First-principles data

crystal & symmetry & case & functional & minimum optical phonon frequency ω_min at the Γ point (imaginary modes negative) [1/cm] & average ε∞ & mean long-wavelength refractive index \\
\hline
Hg2PdRb2Cl8 & C2/m, #12 & +2.25% shear strain between [010] and [001] & r²SCAN & 21.08 & 3.193 & 1.787 \\